Calculated properties

1. reaction NiCp(NO)(g) + 2 SiH3N(CH3)2(g) → NiSi2(s) + CpH(g) + 2 CH3NCH2(g) + 7/2 H2(g) + NO(g): ωB97M(2) with measured sublimation enthalpies and rev-vdW-DF2's formation energy of the solid (remark: the same calculation in ωB97M-V missed its lab check) reaction enthalpy at 298 K 2.68 eV
2. (2×1)-reconstructed Si(001) slab with the remaining surface sites capped by H atoms, reaction Si3H8(g) → Si3H7* + H* (dissociative adsorption) at the two atoms of one dimer (bare Si and bare Si), calculated in a cell of 2.36 square nanometers: RPBE//r2SCAN+rVV10 (remark: not checked against measurements) adsorption energy before reaction (negative if bound) 0.19 eV, reaction energy (from the separated reactants to the product) -1.54 eV